| crystal | system | theory | remark | log10 of the prefactor in s⁻¹ (including the zero-point term, 900 °C) |
|---|---|---|---|---|
| a-SiO2 (normal density, bond-switching model) | reaction Si-O + HBr → Si-Br + H-O of one molecule with one Si-O bond, for cleavage of one 1.64 Å bond selected for a low transition-state energy, where the attacked Si has 4 O neighbors and the departing O has 2 Si neighbors, with an Si–O–Si angle of 113° | transition-state theory on r2SCAN+rVV10 | not checked against measurements; the glass is a bond-switching model; the highest of 2 saddles; rough, as the saddle's unstable mode wasn't resolved; no tunnelling or back reaction | 11.7 |